First-principles data

Task: estimate the r2SCAN result for YFe5B2 (103) (Immm).
Answer: work function Φ 4.29 eV

Task: estimate the r2SCAN result for YNi2Ga5 (103) (Immm) (non-spin-polarized).
Answer: work function Φ 4.32 eV

Q: What does PBEsol give for Pd3AgBi (10-1) (P2_1/m)?
A: The work function Φ is 4.45 eV.

Task: estimate the r2SCAN result for NbCoAs (210) (Pnma).
Answer: work function Φ 4.31 eV